DFT results

crystal, case, method, remark, "log10 reaction rate (s⁻¹ per free site, from gas, 1 Torr, 25 °C)", "log10 reaction rate (s⁻¹ per free site, from gas, 1 Torr, 250 °C)", "log10 reaction rate (s⁻¹ per free site, from gas, 1 Torr, 600 °C)", decadic logarithm of the barrier-crossing rate constant in s⁻¹ from the adsorbed state at 25 °C, decadic logarithm of the barrier-crossing rate constant in s⁻¹ from the adsorbed state at 250 °C, decadic logarithm of the barrier-crossing rate constant in s⁻¹ from the adsorbed state at 600 °C
"NH2/NH-terminated β-Si3N4(0001) (6.0 NH2/nm², 6.0 NH/nm²)", "etch step (*N)SiF3 + H2S(g) → *NH + SiF3(SH)(g) (H2S breaking the last Si-N back bond; once the site has reacted with 2 HF; the site also has a dative bond), 1.50 nm² supercell", transition-state theory on HSE06-D3(BJ)//r2SCAN+rVV10, r2SCAN+rVV10 missed its lab check on barriers; other bonds change too; the reference surface relaxed to a lower form, -12.0, -6.0, -2.6, -8.0, 0.4, 5.0
amorphous SiO2 with 1.4 free OH per nm², "etch step (*O)3Si(OH) + HCl(g) → (*O)2SiCl(OH) + *OH (HCl breaking the Si-O back bond), at the Si that starts bonded to O at 1.62, O at 1.63, O at 1.65 and O at 1.66 Å, whose 1.66 Å bond breaks, 1.45 nm² cell", transition-state theory on r2SCAN+rVV10, "this method missed its lab check on barriers; one patch of a glass that a learned potential made; one site of one small amorphous model; the surface is metastable, as it has a lower form", -5.7, -2.2, -0.3, -1.6, 4.4, 7.5
Ge(111):H (1 H per top Ge), "etch step Cl2(g) → Cl (on a further Ge) + Cl (on a further Ge), with the surface's Ge-Ge and Ge-Ge parted, and Ge-H formed (the first reaction of Cl2 near the Ge-Ge back bond of (*Ge)GeCl3; once the site has reacted with 2 HCl), 1.25 nm² supercell", transition-state theory on r2SCAN+rVV10, this method missed its lab check on barriers; another bond may react more easily, -2.7, -0.2, 1.3, 2.3, 6.8, 9.2